{"compound": "Ir_Zr substitutional defect in amorphous ZrB2", "system": "site-averaged", "method": "PBEsol on r²SCAN geometries", "remark": "not checked against measurements; a learned potential made the glass; some hops don't start from their lowest state; sites were chosen for an easy hop of the host's atom", "energy barrier for hopping into an adjacent Zr vacancy [eV]": 1.53}